| formula | system | theory | net charge of the reacting C atom from Bader analysis of the transition state [e] | net charge of the reacting H atom from Bader analysis of the transition state [e] |
|---|---|---|---|---|
| clean (0001) surface of Co | reaction Me* + H* → CH4 (ligand's removal by adsorbed hydrogen; following CH4 → Me* + H*), cell cross-section 0.84 nm² parallel to the surface | r2SCAN+rVV10 | -0.30 | -0.09 |